DFT-PBEsol run on 2H-CuAlO₂ (P6₃/mmc), Pd(Al), 1 in 8 (remark: doubtful: the moment doesn't fit the electron count, so bands are partly filled on this k-mesh) finished: net spin magnetization integrated over the cell = 0.628 μ_B, maximum atom-resolved spin moment = 0.339 μ_B
rVV10 run on MoO3-II (P21/m), Zr substituting for Mo, 1 in 8 finished: net spin magnetization integrated over the cell = 1.902 μ_B, maximum atom-resolved spin moment = 1.049 μ_B
AM05 run on cubic Sr₂AlNbO₆ (Fm3̄m), Hg(Al), 1 in 4 (remark: doubtful) finished: net spin magnetization integrated over the cell = 1 μ_B, maximum atom-resolved spin moment = 0.237 μ_B
AM05 run on tetragonal RbLaSiC₄N₈ (I4̄), V(C)⁰, 30-atom cell finished: net spin magnetization integrated over the cell = 2 μ_B, maximum atom-resolved spin moment = 1.224 μ_B